DFT results

Task: estimate the HSE06 result for Ta₂CeSr₂N₆ (space group I4/mmm).
Answer: computed electronic band gap 1.59 eV

Task: estimate the r2SCAN+rVV10 result for Sn₂BaTe₃ (space group P3̄m1).
Answer: enthalpy of formation -0.83 eV/atom

Task: estimate the r²SCAN result for Sc₆Sb₅As (space group C2/m).
Answer: density of states at the Fermi energy 0.14 per eV per atom

Task: estimate the r²SCAN result for HfPd₂Ge (space group Cmcm).
Answer: DOS(EF) (with SOC) 0.57 per eV per atom

Task: estimate the r²SCAN result for Co₂ZrSc (space group P4/mmm).
Answer: closest Zr–Co contact distance 2.73 Å and closest Sc–Co contact distance 2.78 Å

Task: estimate the r²SCAN result for Al₂Au₂Ba (space group I4/mmm).
Answer: interband contribution to ε2 at 3 eV 5.9 and interband contribution to ε2 at 5 eV 6.5

Task: estimate the HSE06 result for In3SnO6 (space group R-3).
Answer: bandgap calculated with spin–orbit coupling (SOC) 0.00 eV

Task: estimate the HSE06 result for Cs2AgCaF6 (space group P4/mmm).
Answer: computed electronic band gap 0.00 eV

Task: estimate the r²SCAN result for Zn₂Ba₂P₂O (space group C2/m).
Answer: elastic stiffness C11 123 GPa, elastic stiffness C12 23.5 GPa, elastic stiffness C13 37.3 GPa, elastic stiffness C22 144 GPa, elastic stiffness C23 41.3 GPa and elastic stiffness C33 87.1 GPa

Q: What does r2SCAN+rVV10 give for C7H5N3O6 (space group P-1)?
A: The average Bader volume of C is 9.4 Å^3, the average Bader volume of H is 5.9 Å^3, the average Bader volume of O is 15.6 Å^3 and the average Bader volume of N is 6.5 Å^3.

Q: What does r²SCAN give for RhNiLa (space group P6̄m2)?
A: The average La Bader charge is 1.53 e, the average Ni Bader charge is -0.50 e and the average Rh Bader charge is -1.03 e.

Q: What does r2SCAN+rVV10 give for ordered K₀.₅Na₀.₅TlCl₂ (space group P2/m)?
A: The ΔE(VB1–VB2) is 0.41 eV.

Task: estimate the HSE06 result for Co₂MgSrF₈ (space group P2/m).
Answer: largest sphere-integrated Co moment magnitude 2.65 μ_B

Q: What does r2SCAN+rVV10 give for YNd₂K₃Se₆ (space group C2/m)?
A: The electron effective mass along b is 0.48 m_e, the effective electron mass in the a direction is 0.48 m_e and the electron effective mass perpendicular to the ab plane is 0.73 m_e.

Q: What does HSE06 give for ZrFeBr₇ (space group Pc)?
A: The computed lowest direct bandgap is 2.75 eV.

Q: What does r²SCAN give for ScLa₅ (space group P6̄2m)?
A: The enthalpy of formation is 0.05 eV/atom.

Q: What does r²SCAN give for Cu₃BaS₃ (space group R3̄)?
A: The bare Drude plasma energy is 2.14 eV, the lowest of the three principal unscreened plasma energies is 1.09 eV, the lowest plasmon energy is 1.41 eV, the above-plasmon transparency window width is 0.54 eV, the solar absorptance of an opaque sample is 69 % and the daylight transmission at 10 nm thickness is 81 %.

Task: estimate the HSE06 result for PuCs₂Br₅Cl (space group I4mm).
Answer: computed lowest direct bandgap 2.46 eV

Q: What does r2SCAN+rVV10 give for BiSr₄I₅ (space group C2/m)?
A: The average Bader volume of Sr is 21.1 Å^3, the average Bader volume of Bi is 58.2 Å^3 and the average Bader volume of I is 57.5 Å^3.

Q: What does r²SCAN give for Pd₂Ta₅ (space group I4/mmm)?
A: The density of states at the Fermi energy is 0.79 per eV per atom.

Task: estimate the r²SCAN result for In₄Y₂LaCa (space group R3̄m).
Answer: interband contribution to ε2 at 0.5 eV 35, interband contribution to ε2 at 0.75 eV 27, interband contribution to ε2 at 1 eV 26, interband contribution to ε2 at 1.25 eV 29, interband contribution to ε2 at 1.5 eV 30 and interband contribution to ε2 at 2 eV 26

Task: estimate the r²SCAN result for RuLaSbO (space group P4/nmm).
Answer: interband contribution to ε2 at 3 eV 6.2 and interband contribution to ε2 at 5 eV 6.9

Task: estimate the r²SCAN result for RuAcRa₂O₆ (space group R3̄).
Answer: net magnetization 0.00 μB/atom

Q: What does r2SCAN shifted to the HSE06 gap give for TlLiCs₂F₆ (space group Fm3̄m)?
A: The long-wavelength refractive index is 1.59, the electronic part of the relative permittivity (εel) is 2.53, the refractive index at a wavelength of 589 nm is 1.61, the Abbe number is 55, the optical absorption edge at 1 μm⁻¹ (direct transitions only) is 5.69 eV and the computed absorption threshold measured from the band-gap energy is 0.25 eV.